Calculated properties

amorphous InGaZnO4 of low density (5.53 g/cm³), O atom (bonded to 2 Ga and 2 Zn; to 1 Ga and 2 Zn without the defect; 2.35 Å from the defect) at interstitial H (charge -1; as H on metal; nearest metals Ga at 1.6 Å, Zn at 1.7 Å, Ga at 3.1 Å, Ga at 3.1 Å and Ga at 3.1 Å)
functional: LAK on r2SCAN geometries
remark: such values missed their lab check; a learned potential made the glass; usually not the lowest form at this charge
quadrupole coupling C_Q of ¹⁷O: 2.79 MHz